First-principles data

Pb₂ZnBeSbPAs₂ in P1, no. 1 was studied in GGA-PBEsol, where its B_0 equals 56 GPa.

Within PET-OMat-S (machine-learned potential), ordered PbSi₀.₅Ge₁.₅ in P3m1, no. 156 is found to have a B_0 of 43 GPa.

W2IrRh in Cmmm was studied in PET-MAD-S 1.6 (machine-learned potential), where its B_0 equals 272 GPa.

Within r²SCAN, GaPtGe in F4̄3m, no. 216 is found to have a B_0 of 132 GPa.

Zn₃Ti₂Hf in P4/mmm, no. 123 was studied in GGA-PBEsol, where its B_0 equals 127 GPa.

Within SevenNet-0+D3(BJ) (machine-learned potential), BaRbCO₃F in P6̄m2, no. 187 (remark: doubtful: the cell is unstable against strain in DFT) is found to have a B_0 of 37 GPa.

Within PET-OMat-S (machine-learned potential), PtHfSi in P6₃mc, no. 186 is found to have a B_0 of 165 GPa.

Zn₄AgAu₃ in R3̄m, no. 166 was studied in GGA-PBEsol, where its B_0 equals 135 GPa.

Within SevenNet-l3i5 (machine-learned potential), Ga₂Ir₄ZrHf in Cmmm, no. 65 is found to have a B_0 of 206 GPa.

CuGe₂P₃ in Imm2, no. 44 was studied in GGA-PBEsol, where its B_0 equals 89 GPa. Experimentally, CuGe2P3 (E1, F-43m) has a bulk modulus of 86.7 GPa.

Zn6Se5S in P31m was studied in PET-OMat-S (machine-learned potential), where its B_0 equals 57 GPa.

MgScRu in P-62m was studied in MACE-MPA-0 (machine-learned potential), where its B_0 equals 103 GPa.

YTa2Si2C in P4/mmm was studied in SevenNet-l3i5 (machine-learned potential), where its B_0 equals 131 GPa.

Within GGA-PBEsol, GaZn₃Pd₃Ba₃Si₂ in Cm, no. 8 is found to have a B_0 of 57 GPa.

Within GAM, AgAuNi₂ in Fm3̄m, no. 225 is found to have a B_0 of 107 GPa.

RuW₂Ta₃ in P4/mmm, no. 123 was studied in GGA-PBEsol, where its B_0 equals 269 GPa.